We ran r²SCAN+rVV10 on Rb2Au2ZrTe4 [C222] and found that its Te 5s electron count per atom (filled states) is 1.8, its DOS-weighted average of E − E_VBM over occupied Te 5s states is -11.06 eV, its Te 5p electron count per atom (filled states) is 4.7 and its DOS-weighted average of E − E_VBM over occupied Te 5p states is -2.45 eV.
When Tl2TmYS4 [P2/m] is calculated with r²SCAN+rVV10, the Tl 6s electron count per atom (filled states) is 1.9, the DOS-weighted average of E − E_VBM over occupied Tl 6s states is -4.63 eV, the Tl 6p electron count per atom (filled states) is 0.9, the Tm 5d electron count per atom (filled states) is 1.8, the Y 4d electron count per atom (filled states) is 1.8 and the S 3p electron count per atom (filled states) is 4.7.
When MnIr2 [Cm] is calculated with r²SCAN, the Mn 3d electron count per atom (filled states) is 5.6, the normalized first moment of the occupied Mn 3d projected density of states about E_F is -3.02 eV, the Ir 5d electron count per atom (filled states) is 7.9 and the normalized first moment of the occupied Ir 5d projected density of states about E_F is -3.69 eV.
When BaSr2InO [P4/mmm] is calculated with r²SCAN+rVV10, the O 2p electron count per atom (filled states) is 5.4 and the normalized first moment of the occupied O 2p projected density of states about E_F is -3.90 eV.
When C20H12N2O4Pb [P-1] is calculated with r²SCAN+rVV10, the Pb 6p electron count per atom (filled states) is 1.0, the DOS-weighted average of E − E_VBM over occupied Pb 6p states is -2.48 eV, the C 2p electron count per atom (filled states) is 2.7, the DOS-weighted average of E − E_VBM over occupied C 2p states is -5.08 eV, the O 2p electron count per atom (filled states) is 4.7 and the DOS-weighted average of E − E_VBM over occupied O 2p states is -2.91 eV.
When AgAuIn2 [Amm2] is calculated with r²SCAN, the In 5p electron count per atom (filled states) is 2.0 and the normalized first moment of the occupied In 5p projected density of states about E_F is -3.57 eV.
We ran r²SCAN on Sc6Bi2As [P-62m] and found that its As 4s electron count per atom (filled states) is 1.5, its normalized first moment of the occupied As 4s projected density of states about E_F is -11.71 eV, its As 4p electron count per atom (filled states) is 4.0 and its normalized first moment of the occupied As 4p projected density of states about E_F is -3.80 eV.
We ran r²SCAN+rVV10 on BaAm2S4 [Pnma] and found that its Ba 5p electron count per atom (filled states) is 6.0, its normalized first moment of the occupied Ba 5p projected density of states about E_F is -12.77 eV, its Am 6d electron count per atom (filled states) is 2.0, its Am 5f electron count per atom (filled states) is 6.4, its normalized first moment of the occupied Am 5f projected density of states about E_F is -0.83 eV and its S 3p electron count per atom (filled states) is 4.7.
When Dy2CuGe6 [Amm2] is calculated with r²SCAN, the Ge 4p electron count per atom (filled states) is 2.7 and the normalized first moment of the occupied Ge 4p projected density of states about E_F is -3.57 eV.
We ran r²SCAN on RhPdPt2 [P4/mmm] and found that its Rh 4d electron count per atom (filled states) is 8.1, its normalized first moment of the occupied Rh 4d projected density of states about E_F is -2.92 eV, its Pd 4d electron count per atom (filled states) is 9.2, its normalized first moment of the occupied Pd 4d projected density of states about E_F is -2.76 eV, its Pt 5d electron count per atom (filled states) is 8.9 and its normalized first moment of the occupied Pt 5d projected density of states about E_F is -3.41 eV.
When CsTlThCl6 [P-31c] is calculated with r²SCAN+rVV10, the Cs 5p electron count per atom (filled states) is 6.0, the DOS-weighted average of E − E_VBM over occupied Cs 5p states is -6.19 eV, the Tl 6s electron count per atom (filled states) is 2.0, the DOS-weighted average of E − E_VBM over occupied Tl 6s states is -2.72 eV, the Tl 6p electron count per atom (filled states) is 0.6 and the Th 6d electron count per atom (filled states) is 2.0.
We ran r²SCAN on Mg8Pt2Ge [C2/m] and found that its Pt 5d electron count per atom (filled states) is 9.5, its normalized first moment of the occupied Pt 5d projected density of states about E_F is -3.52 eV, its Ge 4s electron count per atom (filled states) is 1.8, its normalized first moment of the occupied Ge 4s projected density of states about E_F is -8.60 eV, its Ge 4p electron count per atom (filled states) is 4.4 and its normalized first moment of the occupied Ge 4p projected density of states about E_F is -2.67 eV.
When KCdFe2Br8 [C2/m] is calculated with r²SCAN+U+rVV10, the K 3p electron count per atom (filled states) is 6.0, the normalized first moment of the occupied K 3p projected density of states about E_F is -13.06 eV, the Cd 4d electron count per atom (filled states) is 10, the normalized first moment of the occupied Cd 4d projected density of states about E_F is -8.23 eV, the Fe 3d electron count per atom (filled states) is 6.1 and the normalized first moment of the occupied Fe 3d projected density of states about E_F is -5.29 eV.
We ran r²SCAN+U+rVV10 on FeSO3·3H2O [P21/c] and found that its O 2p electron count per atom (filled states) is 5.0 and its DOS-weighted average of E − E_VBM over occupied O 2p states is -5.26 eV.
We ran r²SCAN+U+rVV10 on TlMoOI4 [C2] and found that its O 2p electron count per atom (filled states) is 4.6, its DOS-weighted average of E − E_VBM over occupied O 2p states is -5.31 eV, its I 5p electron count per atom (filled states) is 5.2 and its DOS-weighted average of E − E_VBM over occupied I 5p states is -1.96 eV.
We ran r²SCAN on ZrZnIn [P6_3/mmc] and found that its In 5p electron count per atom (filled states) is 2.9 and its normalized first moment of the occupied In 5p projected density of states about E_F is -2.87 eV.
We ran r²SCAN on Pd3InAl [P21/m] and found that its Al 3p electron count per atom (filled states) is 1.9 and its normalized first moment of the occupied Al 3p projected density of states about E_F is -3.73 eV.
We ran r²SCAN+rVV10 on ferroelectric (NH4)2SO4 and found that its N 2p electron count per atom (filled states) is 4.2, its DOS-weighted average of E − E_VBM over occupied N 2p states is -6.72 eV, its H 1s electron count per atom (filled states) is 0.5, its DOS-weighted average of E − E_VBM over occupied H 1s states is -6.94 eV, its S 3p electron count per atom (filled states) is 1.2 and its DOS-weighted average of E − E_VBM over occupied S 3p states is -5.49 eV.
We ran r²SCAN on HfTiMoAl [F-43m] and found that its Al 3p electron count per atom (filled states) is 2.5 and its normalized first moment of the occupied Al 3p projected density of states about E_F is -2.52 eV.
When Ag2SnTe2 [C2/c] is calculated with r²SCAN+rVV10, the Ag 4d electron count per atom (filled states) is 9.8, the DOS-weighted average of E − E_VBM over occupied Ag 4d states is -4.85 eV, the Sn 5s electron count per atom (filled states) is 1.9, the DOS-weighted average of E − E_VBM over occupied Sn 5s states is -6.45 eV, the Sn 5p electron count per atom (filled states) is 2.0 and the Te 5s electron count per atom (filled states) is 1.8.
We ran r²SCAN+rVV10 on Cs2Ti2S9 [R3] and found that its Cs 5p electron count per atom (filled states) is 6.0, its DOS-weighted average of E − E_VBM over occupied Cs 5p states is -7.86 eV, its Ti 3d electron count per atom (filled states) is 2.7, its DOS-weighted average of E − E_VBM over occupied Ti 3d states is -2.52 eV, its S 3p electron count per atom (filled states) is 4.5 and its DOS-weighted average of E − E_VBM over occupied S 3p states is -2.90 eV.
We ran r²SCAN+rVV10 on C4H12N14O2 [P2_1/c] and found that its C 2p electron count per atom (filled states) is 1.9, its DOS-weighted average of E − E_VBM over occupied C 2p states is -6.34 eV, its H 1s electron count per atom (filled states) is 0.5, its DOS-weighted average of E − E_VBM over occupied H 1s states is -8.11 eV, its O 2p electron count per atom (filled states) is 4.6 and its DOS-weighted average of E − E_VBM over occupied O 2p states is -3.01 eV.
When La2Pt3AlSn4 [P-4m2] is calculated with r²SCAN, the La 5d electron count per atom (filled states) is 2.1, the normalized first moment of the occupied La 5d projected density of states about E_F is -2.48 eV, the La 4f electron count per atom (filled states) is 0.2, the normalized first moment of the occupied La 4f projected density of states about E_F is -1.71 eV, the Pt 5d electron count per atom (filled states) is 9.0 and the normalized first moment of the occupied Pt 5d projected density of states about E_F is -3.64 eV.
When Sc2WRu3 [P-3m1] is calculated with r²SCAN, the Sc 3d electron count per atom (filled states) is 1.8, the normalized first moment of the occupied Sc 3d projected density of states about E_F is -2.73 eV, the W 5d electron count per atom (filled states) is 4.7, the normalized first moment of the occupied W 5d projected density of states about E_F is -3.47 eV, the Ru 4d electron count per atom (filled states) is 7.4 and the normalized first moment of the occupied Ru 4d projected density of states about E_F is -2.89 eV.
We ran r²SCAN on Mg5PdAu2Sn2 [P4/mbm] and found that its Pd 4d electron count per atom (filled states) is 9.7, its normalized first moment of the occupied Pd 4d projected density of states about E_F is -3.29 eV, its Au 5d electron count per atom (filled states) is 9.8, its normalized first moment of the occupied Au 5d projected density of states about E_F is -5.23 eV, its Sn 5s electron count per atom (filled states) is 1.8 and its normalized first moment of the occupied Sn 5s projected density of states about E_F is -7.12 eV.
When BaPd(SO4)2 [C2/m] is calculated with r²SCAN, the O 2p electron count per atom (filled states) is 4.9 and the DOS-weighted average of E − E_VBM over occupied O 2p states is -4.08 eV.
We ran r²SCAN on In14BiSb [Amm2] and found that its Bi 6p electron count per atom (filled states) is 3.0, its normalized first moment of the occupied Bi 6p projected density of states about E_F is -2.80 eV, its Sb 5s electron count per atom (filled states) is 1.7, its normalized first moment of the occupied Sb 5s projected density of states about E_F is -8.83 eV, its Sb 5p electron count per atom (filled states) is 3.2 and its normalized first moment of the occupied Sb 5p projected density of states about E_F is -2.82 eV.
We ran r²SCAN on La2CoNiC [P4/mmm] and found that its La 5d electron count per atom (filled states) is 2.2, its normalized first moment of the occupied La 5d projected density of states about E_F is -2.14 eV, its La 4f electron count per atom (filled states) is 0.2, its normalized first moment of the occupied La 4f projected density of states about E_F is -1.60 eV, its Co 3d electron count per atom (filled states) is 7.7 and its normalized first moment of the occupied Co 3d projected density of states about E_F is -2.18 eV.
We ran r²SCAN on Mg5Au4 [P6_3/mcm] and found that its Au 5d electron count per atom (filled states) is 9.8 and its normalized first moment of the occupied Au 5d projected density of states about E_F is -4.97 eV.
We ran r²SCAN on Sr2ErReO6 [Fm-3m] and found that its Er 5d electron count per atom (filled states) is 1.4, its normalized first moment of the occupied Er 5d projected density of states about E_F is -5.20 eV, its Re 5d electron count per atom (filled states) is 4.3, its normalized first moment of the occupied Re 5d projected density of states about E_F is -5.25 eV, its O 2p electron count per atom (filled states) is 5.0 and its normalized first moment of the occupied O 2p projected density of states about E_F is -4.67 eV.
We ran r²SCAN+rVV10 on NbSeSBr2 [P-1] and found that its Nb 4d electron count per atom (filled states) is 4.0, its Se 4p electron count per atom (filled states) is 4.0, its DOS-weighted average of E − E_VBM over occupied Se 4p states is -3.63 eV, its S 3p electron count per atom (filled states) is 4.1, its DOS-weighted average of E − E_VBM over occupied S 3p states is -3.99 eV and its Br 4p electron count per atom (filled states) is 5.3.
We ran r²SCAN+rVV10 on Na2MgSn2Se6 [C2/m] and found that its Sn 5s electron count per atom (filled states) is 1.2, its DOS-weighted average of E − E_VBM over occupied Sn 5s states is -7.37 eV, its Sn 5p electron count per atom (filled states) is 2.1, its Se 4p electron count per atom (filled states) is 4.8 and its DOS-weighted average of E − E_VBM over occupied Se 4p states is -1.75 eV.